{"compound": "HfZr3Se8", "space_group": "P-3m1", "system": "sheet, 1 layer", "method": "HSE06@PBE", "electron affinity [eV]": 4.73}